First-principles data

According to r2SCAN meta-GGA, the (100) surface of TiTa2Nb2 (space group C2/m) (13.4 Å film) has a mean NN distance of 2.740 Å, a film thickness measured between the outermost atomic centers of 11.74 Å and a shortest interatomic distance of 2.695 Å. At the r2SCAN meta-GGA level, a neutral vacant indium site (site 2 of 2) in ordered In0.75Al0.25N (space group Amm2) (vs. pure elements, 32 atoms/cell) shows an E_form of 6.04 eV. According to r2SCAN meta-GGA, La2GdAl3F18 (space group Immm) has a formation energy from the elements of -4.09 eV per atom. At the PET-MAD-S 1.6 (machine-learned potential) level, Y6SbTe3S2(010) surface (space group C2/m) (6.2 Å thick layer) shows a γ_surf of 1.00 J/m^2. According to GAM, a lead atom occupying a niobium lattice site (5-fold site) in gamma-Nb4N3 (1 in every 20 substituted) has a DOS within ~0.4 eV of EF of 0.443 states/eV per atom. According to rev-vdW-DF2, a two-dimensional structure of Hf2ZrTiS8 (space group Pm) (1-layer) has an IP of 6.37 eV. At the r2SCAN+D3(BJ)-ATM level, a selenium atom occupying a magnesium lattice site in periclase (MgO) (1 in every 27 substituted) shows a cell spin magnetic moment of 2 μ_B and a maximum local spin moment of 0.689 μ_B. According to r2SCAN meta-GGA, CoAgAl2 (space group I-4m2) has an atomic volume of 13.7 A^3/atom.